Computed values

We ran r2SCAN+rVV10 on a free-standing (100) film of 6 cation layers cut from polar orthorhombic (Pca21) ZrO2 (polar axis c, with 2 × (O replaced by NH) on each face per 26 Å² cell) (remark: not checked against measurements) and found that its surface stress σ<sub>s</sub> parallel to the 5.06 Å side of the cell (+ tensile, − compressive) is -2.32 N/m, its surface stress ⊥ 5.06 Å cell edge (+ tensile, − compressive) is -2.27 N/m and its shear surface stress along the 5.06 Å cell edge (absolute value) is 3.52 N/m.
When the band of the bend of OH bonded to Si (mixed with the motion of the slab's own bonds; Si-O stretch of OH bonded to Si; the higher in wavenumber of 2 such; 3 modes per cell) at the reacting site before the step O-H* + Mo(NtBu)2(NMe2)2 → O-Mo(NtBu)2(NMe2)* + HNMe2 on hydroxylated α-cristobalite SiO<sub>2</sub>(101) (single silanols, 4.9 OH/nm²) (1.6 nm² cell) is calculated with r2SCAN+rVV10 (remark: such values missed their lab check in r2SCAN+rVV10), the harmonic wave number of the lowest-energy mode in the band is 955 cm-1 and the upper end of the band's harmonic frequency range is 983 cm-1.